Calculated properties

HSE06 predicts that Ag on the Zn site (Ag_Zn) in ZnO (zinc monoxide) (charge state +1, S = 1, approximately Cs symmetry) has a total spin population on the Ag atoms of 0.60 electrons, a total spin population on the O atoms of 1.36 electrons and a total spin population on the Zn atoms of 0.04 electrons.